the reaction IrO(Cp)* → IrO* + (Cp)* on Ir(111) by rev-vdW-DF2 (remark: this method puts whole depositions too far uphill) → reaction energy (each species adsorbed separately) -0.60 eV
bare (100)-oriented MgO substrate, etch step SF4(g) → F (on 1 Mg) + SF3 (on 2 Mg and 1 O) (SF4 breaking its S-F bond), 1.41 nm² cell by RPBE//r2SCAN+rVV10 (remark: not checked against measurements) → reaction energy (from the separated reactants to the product) -0.07 eV
non-crystalline RuO₂ skin on Ru(0001) carrying 3.8 OH groups per nm² (native oxide of ruthenium, modelled), reaction HfCl4 → HfCl3* + Cl* at a full inhibitor layer of aniline (bound by aniline + OH* → C6H6N* + H2O; 3.8 per nm²), less one molecule per cell,, 1.57 nm² cell by r2SCAN+rVV10 (remark: not checked against measurements; one patch of a glass that a learned potential made) → reaction energy (from the separated reactants to the adsorbed products) -2.90 eV
hydrogen-passivated Si(100)-2×1 surface with one hydrogen atom on each dimer atom, etch step (*Si)2(*SiH)SiI + HI(g) → (*Si)2SiI2 + *SiH2 (HI breaking the Si-Si dimer bond), 1.18 nm² cell by rev-vdW-DF2//r2SCAN+rVV10 (remark: not checked against measurements) → reaction energy (from the separated reactants to the product) -0.21 eV
the reaction H2O* + Cl* → HCl* + OH* on Al/Ir-terminated IrAl(110) by rev-vdW-DF2 (remark: not checked against measurements) → reaction energy (each species adsorbed separately) 0.77 eV
elementary step CH₂CCCCH* + O* → CHCCCCH* + OH* on Mo(110) by optB88-vdW//rev-vdW-DF2 (remark: not checked against measurements) → reaction energy (each species adsorbed separately) 0.73 eV
AlN(0001) with θ(NH₂) = 0.75 and θ(NH₃) = 0.25 per top-layer Al atom, reaction N-H* + RuCp2 → N-Ru(C5H5)* + CpH (RuCp2 = bis(cyclopentadienyl)ruthenium), 1.00 nm² cell by r2SCAN+rVV10 (remark: not checked against measurements; the gaseous product is hardly bound there; the polar slab has an unscreened field) → reaction energy (from the separated reactants to the adsorbed products) 2.99 eV
amorphous TiO₂ film surface with an areal OH density of 4.1/nm², reaction O-H* + Ru(EtCp)(NC4H4) → O-Ru(NC4H4)* + EtCpH (Ru(EtCp)(NC4H4) = (ethylcyclopentadienyl)(pyrrolyl)ruthenium), 1.46 nm² cell by optB88-vdW//r2SCAN+rVV10 (remark: not checked against measurements; one patch of a glass that a learned potential made) → reaction energy (from the separated reactants to the adsorbed products) -0.23 eV
elementary step CH₃CH₂CH* → CH₃CH₂C* + H* on the Si-terminated (011) surface of IrSi (axes b < a < c) by rev-vdW-DF2 (remark: not checked against measurements) → reaction energy (each species adsorbed separately) 0.54 eV
the reaction SiF2CH3* → CH3* + SiF2* on Si-terminated hexagonal MoSi2(10-11) by optB88-vdW//rev-vdW-DF2 (remark: not checked against measurements) → reaction energy (each species adsorbed separately) -0.32 eV
fragmentation of adsorbed CHCCH into CHC and CH adspecies on Si-terminated TaSi₂(101̄2) by r2SCAN+rVV10//rev-vdW-DF2 (remark: not checked against measurements; the surface itself rearranges) → reaction energy (each species adsorbed separately) -0.33 eV
elementary step Ti(CH₃)Cl₃* → Ti(CH₃)Cl₂* + Cl* over the silicon-terminated (021) facet of C49-phase TiSi₂ (axis convention a < c < b) by r2SCAN+rVV10//rev-vdW-DF2 (remark: this method puts whole depositions too far uphill; the surface itself rearranges) → reaction energy (each species adsorbed separately) -1.61 eV
CH₂C(C)NH₂_ads → CH₂CC_ads + NH₂_ads on Mo₂N(001) (β phase, Mo/N surface termination) by rev-vdW-DF2 (remark: not checked against measurements; the program warned about an electronic state) → reaction energy (each species adsorbed separately) -0.37 eV
Ti(NH₂)Br₄* → Ti(NH₂)Br₃* + Br* on N/Ti-terminated TiN(100) by optB88-vdW//rev-vdW-DF2 (remark: this method puts whole depositions too far uphill) → reaction energy (each species adsorbed separately) -0.90 eV
the reaction CH3N* → CH2N* + H* on Al/Rh-terminated RhAl(110) by RPBE//rev-vdW-DF2 (remark: not checked against measurements) → reaction energy (each species adsorbed separately) 0.20 eV
bare Pt(111), reaction SiMe2(NMe2)2 → C6H17N2Si* + H* (by C-H scission; SiMe2(NMe2)2 = bis(dimethylamino)dimethylsilane), 1.07 nm² cell by RPBE//r2SCAN+rVV10 (remark: not checked against measurements; its electronic state is in doubt) → reaction energy (from the separated reactants to the adsorbed products) 0.86 eV
the reaction W(CH3)F5* + H* → WF5* + CH4* on W(110) by r2SCAN+rVV10//rev-vdW-DF2 (remark: this method puts whole depositions too far uphill) → reaction energy (each species adsorbed separately) -0.56 eV
a-Al₂O₃ slab with 7.2 OH per nm² following Mo(C₆H₆)₂ → Mo(C₆H₆)(ads) + C₆H₆(g), reaction Mo(C6H6)* + H2 → MoH(C6H6·H)*, 1.11 nm² cell by HSE06-D3(BJ)//r2SCAN+rVV10 (remark: not checked against measurements; one patch of a glass that a learned potential made; the precursor's own reaction is doubtful; the slab has a lower form) → reaction energy (from the separated reactants to the adsorbed products) 0.06 eV
hydrogenated amorphous silicon carbon nitride (SiCN:H) with 39 at.% H (model composition Si₃₆N₂₂C₂₈H₅₄), reaction Si-H + CH3OH → Si-OCH3 + H2 of one molecule with one Si-H bond, lowest found in a search over such bonds by r2SCAN on r2SCAN+rVV10 geometries (remark: the same calculation in r2SCAN+rVV10 missed its lab check on reaction energies; the glass is a bond-switching model) → reaction energy (from the free gas and the empty glass, with the by-product removed to the gas, negative if favourable) -1.03 eV
dissociation of adsorbed COH into CO* and H* on Al-terminated RuAl(100) by optB88-vdW//rev-vdW-DF2 (remark: not checked against measurements) → reaction energy (each species adsorbed separately) -1.01 eV
Ge(100)-(2×1), with one F on each dimer atom, etch step (*Ge)GeF3 + HF(g) → *GeH + GeF4(g) (HF breaking the last Ge-Ge back bond; once the site has reacted with 2 F2), 1.28 nm² cell by RPBE//r2SCAN+rVV10 (remark: not checked against measurements; may include the relief of strain in an etched pit) → reaction energy (from the separated reactants to the separated products) -0.53 eV
*BBB → *B2 + *B over Ru(101̄5) by RPBE//rev-vdW-DF2 (remark: not checked against measurements) → reaction energy (each species adsorbed separately) 0.33 eV
the reaction Zn(C2H5)* + RhF6* → Zn(C2H5)F* + RhF5* on Rh(111) by r2SCAN+rVV10//rev-vdW-DF2 (remark: this method puts whole depositions too far uphill; the energy of spin polarization is rev-vdW-DF2's; the slab's lower magnetic state isn't used) → reaction energy (each species adsorbed separately) -1.80 eV
otherwise H-passivated 4H-SiC(0001̄), reaction NH2* → NH* + H* (decomposition of an adsorbed fragment; the group's H moves to a surface C atom that is two bonds from its site) at two neighbouring top atoms (C-NH2 and bare C), 0.98 nm² cell by HSE06-D3(BJ)//r2SCAN+rVV10 with a ωB97M-V cluster correction (remark: not checked against measurements) → reaction energy -0.36 eV